DFT results

| crystal | space group | functional | result |
|---|---|---|---|
| In3RhSc12 | P4/mmm, #123 | r²SCAN | average volume of scandium atoms by Bader partitioning 16.4 Å^3; average volume of rhodium atoms by Bader partitioning 35.6 Å^3; average volume of indium atoms by Bader partitioning 40.6 Å^3 |
| V4CaO8 | C2/m, #12 | r2SCAN+U | average volume of calcium atoms by Bader partitioning 13.2 Å^3; average volume of vanadium atoms by Bader partitioning 7.3 Å^3; average volume of oxygen atoms by Bader partitioning 14.9 Å^3 |
| CuBaO2 | C2/m, #12 | r2SCAN+U | average volume of barium atoms by Bader partitioning 26.0 Å^3; average volume of copper atoms by Bader partitioning 24.8 Å^3; average volume of oxygen atoms by Bader partitioning 18.6 Å^3 |
| TcTlRbBr6 | C2/c, #15 | r2SCAN+rVV10 | average volume of rubidium atoms by Bader partitioning 29.2 Å^3; average volume of thallium atoms by Bader partitioning 34.4 Å^3; average volume of technetium atoms by Bader partitioning 13.9 Å^3; average volume of bromine atoms by Bader partitioning 38.5 Å^3 |